Simulation summary

According to r2SCAN+SOC, the TiPd4(110) surface (space group I4/m) (4.4 Å thin film) has a work function of 4.7 eV.

According to PBEsol, the CaMgIn(001) surface (space group Pnma) (8.7 Å thin film) has a work function of 3.2 eV.

At the PBEsol level, the Sc2Ge(001) surface (space group P4/nmm) (14.8 Å thin film) shows a work function of 3.2 eV.

According to HSE06, a (001) film of CaIn2Ir4Ge4 (about 13 Å thick (on the ordered crystal's own axes)) has a work function of 5.0 eV.

According to HSEsol, the Ag3Al(001) surface (space group C2/c) (7.0 Å thin film) (remark: doubtful) has a work function of 4.7 eV.

At the PBEsol level, the Ni2CuAl(100) surface (space group I4/mmm) (7.4 Å thin film) shows a work function of 4.8 eV.

At the PBEsol level, the Ti2CrIr(110) surface (space group Fm-3m) (8.6 Å thin film) shows a work function of 4.6 eV.

According to r2SCAN, the Mg3VRh4(110) surface (space group P4/mmm) (4.3 Å thin film) has a work function of 3.9 eV.

According to r2SCAN, the lacunar spinel V4GeSe8(001) surface (10.0 Å thin film) (remark: doubtful) has a work function of 4.7 eV.

According to PBEsol, the Hf3Pd2In3(10-10) surface (space group P-62m) (12.9 Å thin film) has a work function of 4.2 eV.

At the LDA level, a (100)-oriented slab of Mg2Ru2Sn (thickness ≈ 10 Å, indices referred to the ordered cell) shows a work function of 4.1 eV.

At the rev-vdW-DF2 level, a (010)-oriented slab of La3Bi7 (roughly 13 Å in thickness, outermost Bi sites occupied by Sn) shows a work function of 3.4 eV.

According to PBEsol, the (110) surface of Ti3MoNi2 (space group P4/mmm) (8.7 Å film) has a work function of 4.4 eV.

According to r2SCAN+rVV10, the (100) surface of La4Cu2O (space group I4/mmm) (7.4 Å film) has a work function of 2.7 eV.

According to r2SCAN, the YScPd(001) surface (space group Pnma) (4.2 Å thin film) has a work function of 2.6 eV.

According to PBEsol, the (100) surface of KEuPdO3 (space group C2/m) (6.3 Å film) has a work function of 3.0 eV.

At the HSE06 level, the TaNbWSi6(100) surface (space group Fmm2) (9.2 Å thin film) shows a work function of 4.0 eV.

At the r2SCAN level, the WPd3Cu2(110) surface (space group P4/mmm) (5.9 Å thin film) shows a work function of 4.8 eV.

At the LDA level, the (100) surface of Sc4Bi2O (space group I4/mmm) (6.4 Å film) shows a work function of 3.6 eV.

At the r2SCAN level, the Zr3Ti3Ge2Si(10-10) surface (space group P-62m) (6.1 Å thin film) shows a work function of 3.6 eV.

At the HSE06 level, the Ru2CoNi2Al5(110) surface (space group P4mm) (4.2 Å thin film) shows a work function of 4.8 eV.

At the HSE06 level, a (110)-oriented slab of Mn4FePtNi4 (around 9 Å in thickness, indices relative to the ordered structure's axes, outermost Mn exchanged for Pd) (remark: doubtful) shows a work function of 4.1 eV.

According to HSE06, the SrTl3(111) surface (space group Pm-3m) (11.3 Å thin film) (remark: doubtful: the cells may differ in a second way, such as a distortion that only some of them made, so their differences needn't come from the stated change) has a work function of 3.3 eV.

At the HSE06 level, the (11-20) surface of Y2ZnGa3 (space group P3m1) (4.3 Å film) shows a work function of 3.5 eV.